wurtzite CuCl in P63mc, (10-10) surface, 13.3 Å film
functional: PBEsol
remark: doubtful: it includes the strain energy of another functional's geometry
surface energy σ: -0.09 J/m2

Sn4TeSSe2, sheet
functional: PBE
conduction band minimum below the vacuum level: 3.41 eV

MoTe2, sheet
functional: revPBE
electron work function: 4.36 eV

TiTaSi4 in P21/m, neutral Si vacancy (site 4 of 4), 24-atom cell, from the pure elements
functional: PBE
defect formation energy: 0.38 eV

NbAsO5 in Pnma
functional: PBE
volume per atom: 16.3 Å³ per atom

monoclinic Li2TaNbN4 in C2/m
functional: WC
remark: doubtful
electron effective mass m*: 0.47 m_0

tetragonal BiOBr, sheet, 2L
functional: HSE06@PBE
conduction band minimum below the vacuum level: 4.61 eV

Tl4C2TeSe in R3m
functional: r²SCAN+D3(BJ)+SOC
remark: doubtful: it includes the strain energy of another functional's geometry
E_form: 0.80 eV/atom

hexagonal NbMo3S8 in P-6m2
functional: PBE+D3(BJ)
remark: doubtful
density of states within about 0.4 eV of the Fermi energy: 0.187 states/eV per atom

Cd2SSe in P3m1
functional: LDA
remark: doubtful: it includes the strain energy of another functional's geometry
E_form: -0.59 eV/atom

orthorhombic SnGeO4 in Cmmm, neutral V_{Ge} defect, simulation box of 24 atoms
functional: PBEsol
calculated largest energy gap near the Fermi level: 1.415 eV
calculated E_gap (HOMO-LUMO): 0.000 eV

LuInAsCl, neutral V_{Cl} defect in a sheet, 36 atoms per supercell, pure elements as reference
functional: PBEsol
defect formation energy: 4.31 eV

(001) monoclinic GaNbO4 surface in C2/m, 6.3 Å thick film
functional: HSE06@PBE
calculated band-gap energy: 5.55 eV

tetragonal HfZr2TiO8 in I-42m
functional: MACE-MPA-0 (machine-learned potential)
volume per atom: 11.4 Å³ per atom

(010) monoclinic MoAg surface in P2_1/m, 6.1 Å thick film
functional: r²SCAN+SOC
electron work function: 4.46 eV

(100) tetragonal In2AlSb3 surface in I-4m2, 9.1 Å thick film
functional: PBEsol
conduction band minimum below the vacuum level: 3.99 eV